DFT results

crystal, space group, theory, bulk modulus [GPa]
In2Ga4TeS3Se2, Cm, MACE-MPA-0+D3(BJ) (machine-learned potential), 27